BaSrAuN (#63) by HSE06 hybrid DFT -> computed band gap Eg 0.08 eV
Ca3Ni2Si4 (#12) by r2SCAN meta-GGA -> L* value 75, a* value -1, CIELAB b* (+ yellow, − blue) 13, chroma in the CIE L*a*b* colour space 13
Ca4ZrTa3N8 (#166) by r2SCAN meta-GGA -> density of states at the Fermi level with spin-orbit coupling 0.27 per eV per atom, cohesive energy with SOC 6.19 eV per atom
Cs2VH4F10 (#14) by r2SCAN+U -> distance to the convex hull 0.0 meV atom⁻¹, ρ 3.38 g/cc